triclinic ZnCuMo$_{2}$O$_{8}$ (space group P$\bar{1}$); DFT-PBEsol (remark: doubtful: the cell and its end members may not have kept one structure); energy of mixing ΔE$_{mix}$ (reference states: CuMoO$_{4}$ and ZnMoO$_{4}$, both in space group C2/c) 2.761 meV/atom